Calculated properties

Compound, Space group, System, Theory, Remark, Result
BeZnSi2P4, I-4, -, PET-OMat-S (machine-learned potential), -, volume 18.0 Å³ per atom
Zn5Au, "P-62m, no. 189", at a pressure of 5 GPa, r2SCAN, -, change in volume -3.965 %
GaAuNiLa, "R3m, no. 160", -, SevenNet-0 (machine-learned potential), -, volume 20.6 Å³ per atom
Ba2CN2O, "R-3m, no. 166", -, r2SCAN, -, energy of formation -1.57 eV per atom
TlCu2InCl6, R-3, -, EV93, -, mean electronic relative permittivity 3.671; long-wavelength refractive index (mean over directions) 1.916
Sn2Au4SrBa3, "C2, no. 5", -, SevenNet-l3i5 (machine-learned potential), -, shear modulus (Hill average) 10.89 GPa; Young's modulus (Hill average) 29.70 GPa; highest zone-centre vibration of the computed cell 96.43 cm⁻¹; energy of mixing from Ba2Au2Sn and Sr2Au2Sn in the Immm structure 3.429 meV/atom; Poisson's ratio (Hill average) 0.363; longitudinal speed of sound in a polycrystal 2.507 km/s
ZnHgBeS3, "Imm2, no. 44", -, r2SCAN+D4, -, calculated band gap 1.74 eV
SrBaNa2As2, "P-4m2, no. 115", -, HISS, -, volume 33.0 Å³ per atom
Na2RbH3, "Immm, no. 71", under uniaxial strain of +1.5% in the [001] direction, PBEsol, -, "energy relative to the unstrained cell 0.387 meV/atom; uniaxial stress, positive in tension 0.454 GPa"
Nb2Mo, I4/mmm, -, r2SCAN+SOC, -, volume 17.1 Å³ per atom
Mo8Ta, "I4/mmm, no. 139", applied [001]–[100] shear of +0.75%, MACE-MPA-0 (machine-learned potential), without LO-TO splitting, top optical phonon 258 cm⁻¹
BeCd3SeTe3, Cm, -, vdW-DF3-opt1, -, volume 29.7 Å³ per atom